First-principles data

Ca4La2Sb3O2 (I4/mmm) / r2SCAN+rVV10 / imaginary part of the dielectric constant due to interband transitions at 0.5 eV: 3.2 / imaginary part of the dielectric constant due to interband transitions at 0.75 eV: 0.96 / imaginary part of the dielectric constant due to interband transitions at 1 eV: 0.79 / imaginary part of the dielectric constant due to interband transitions at 1.25 eV: 0.38 / imaginary part of the dielectric constant due to interband transitions at 1.5 eV: 0.83 / imaginary part of the dielectric constant due to interband transitions at 2 eV: 2.6
Ag2Mg (Cmcm, orthorhombic) / DFT (r2SCAN) / imaginary part of the dielectric constant due to interband transitions at 3 eV: 5.7 / imaginary part of the dielectric constant due to interband transitions at 5 eV: 3.1
La3Si5 (P-62c, hexagonal) / DFT (r2SCAN) / imaginary part of the dielectric constant due to interband transitions at 3 eV: 12 / imaginary part of the dielectric constant due to interband transitions at 5 eV: 9.4
ordered Sr0.25Ca0.75Ag2 (R3m, rhombohedral) / DFT (r2SCAN) / imaginary part of the dielectric constant due to interband transitions at 3 eV: 2.4 / imaginary part of the dielectric constant due to interband transitions at 5 eV: 4.6
Mn3HfB2 (P6/mmm, hexagonal) / DFT (r2SCAN) / imaginary part of the dielectric constant due to interband transitions at 0.5 eV: 58 / imaginary part of the dielectric constant due to interband transitions at 0.75 eV: 38 / imaginary part of the dielectric constant due to interband transitions at 1 eV: 27 / imaginary part of the dielectric constant due to interband transitions at 1.25 eV: 20 / imaginary part of the dielectric constant due to interband transitions at 1.5 eV: 18 / imaginary part of the dielectric constant due to interband transitions at 2 eV: 20
Ga2Cu2Ca (I4/mmm, tetragonal) / DFT (r2SCAN) / imaginary part of the dielectric constant due to interband transitions at 0.5 eV: 49 / imaginary part of the dielectric constant due to interband transitions at 0.75 eV: 33 / imaginary part of the dielectric constant due to interband transitions at 1 eV: 23 / imaginary part of the dielectric constant due to interband transitions at 1.25 eV: 16 / imaginary part of the dielectric constant due to interband transitions at 1.5 eV: 16 / imaginary part of the dielectric constant due to interband transitions at 2 eV: 12
GaCuPtMg (F-43m, cubic) / DFT (r2SCAN) / imaginary part of the dielectric constant due to interband transitions at 0.5 eV: 39 / imaginary part of the dielectric constant due to interband transitions at 0.75 eV: 36 / imaginary part of the dielectric constant due to interband transitions at 1 eV: 11 / imaginary part of the dielectric constant due to interband transitions at 1.25 eV: 5.5 / imaginary part of the dielectric constant due to interband transitions at 1.5 eV: 3.5 / imaginary part of the dielectric constant due to interband transitions at 2 eV: 3.0
ZrTi2Ga5 (I4/mmm) / DFT (r2SCAN) / imaginary part of the dielectric constant due to interband transitions at 3 eV: 21 / imaginary part of the dielectric constant due to interband transitions at 5 eV: 14
Ba3CaY3Te8 (R-3m) / r2SCAN+rVV10 / imaginary part of the dielectric constant due to interband transitions at 3 eV: 7.7 / imaginary part of the dielectric constant due to interband transitions at 5 eV: 7.9
Pd5La3Ge (Imma, orthorhombic) / DFT (r2SCAN) / imaginary part of the dielectric constant due to interband transitions at 0.5 eV: 66 / imaginary part of the dielectric constant due to interband transitions at 0.75 eV: 49 / imaginary part of the dielectric constant due to interband transitions at 1 eV: 32 / imaginary part of the dielectric constant due to interband transitions at 1.25 eV: 24 / imaginary part of the dielectric constant due to interband transitions at 1.5 eV: 20 / imaginary part of the dielectric constant due to interband transitions at 2 eV: 17
Be5Rh3 (Cmmm, orthorhombic) / DFT (r2SCAN) / imaginary part of the dielectric constant due to interband transitions at 0.5 eV: 22 / imaginary part of the dielectric constant due to interband transitions at 0.75 eV: 29 / imaginary part of the dielectric constant due to interband transitions at 1 eV: 27 / imaginary part of the dielectric constant due to interband transitions at 1.25 eV: 30 / imaginary part of the dielectric constant due to interband transitions at 1.5 eV: 30 / imaginary part of the dielectric constant due to interband transitions at 2 eV: 21
Zn2Pt3Ti2 (R-3m, rhombohedral) / DFT (r2SCAN) / imaginary part of the dielectric constant due to interband transitions at 0.5 eV: 55 / imaginary part of the dielectric constant due to interband transitions at 0.75 eV: 44 / imaginary part of the dielectric constant due to interband transitions at 1 eV: 33 / imaginary part of the dielectric constant due to interband transitions at 1.25 eV: 27 / imaginary part of the dielectric constant due to interband transitions at 1.5 eV: 22 / imaginary part of the dielectric constant due to interband transitions at 2 eV: 19
Ni5GeSb (P4/mmm, tetragonal) / DFT (r2SCAN) / imaginary part of the dielectric constant due to interband transitions at 0.5 eV: 48 / imaginary part of the dielectric constant due to interband transitions at 0.75 eV: 61 / imaginary part of the dielectric constant due to interband transitions at 1 eV: 58 / imaginary part of the dielectric constant due to interband transitions at 1.25 eV: 48 / imaginary part of the dielectric constant due to interband transitions at 1.5 eV: 32 / imaginary part of the dielectric constant due to interband transitions at 2 eV: 18
Al4PdBa (Cmcm, orthorhombic) / DFT (r2SCAN) / imaginary part of the dielectric constant due to interband transitions at 3 eV: 11 / imaginary part of the dielectric constant due to interband transitions at 5 eV: 5.5
Zn2PdMg4 (R-3m, rhombohedral) / DFT (r2SCAN) / imaginary part of the dielectric constant due to interband transitions at 0.5 eV: 76 / imaginary part of the dielectric constant due to interband transitions at 0.75 eV: 52 / imaginary part of the dielectric constant due to interband transitions at 1 eV: 42 / imaginary part of the dielectric constant due to interband transitions at 1.25 eV: 24 / imaginary part of the dielectric constant due to interband transitions at 1.5 eV: 15 / imaginary part of the dielectric constant due to interband transitions at 2 eV: 18
L12 CdPt3 / DFT (r2SCAN) / imaginary part of the dielectric constant due to interband transitions at 0.5 eV: 41 / imaginary part of the dielectric constant due to interband transitions at 0.75 eV: 49 / imaginary part of the dielectric constant due to interband transitions at 1 eV: 54 / imaginary part of the dielectric constant due to interband transitions at 1.25 eV: 31 / imaginary part of the dielectric constant due to interband transitions at 1.5 eV: 24 / imaginary part of the dielectric constant due to interband transitions at 2 eV: 21